Computed values

hydroxylated wurtzite ZnO(0001), with 5.6 bridging OH per nm², surface Zn atom (bonded to 3 O, and to Br of the adsorbate; 1.1 Å below the adsorbate-free surface's top heavy atom; one of 2 alike) beside the adsorbed product of the step O-H* + SnBr4 → O-SnBr3* + HBr, coverage 0.92 per nm² | r²SCAN ΔSCF on r²SCAN+rVV10 geometries (remark: its lab check passed, but had no case like this; the slab has an unscreened polarization field; the slab's own field lowers the top's lines by roughly 0.2 eV against the substrate's; the product may have lower forms) | Zn 2p3/2 BE shift from the substrate signal 0.46 eV | ΔBE_initial(Zn 2p3/2) vs. substrate peak 0.29 eV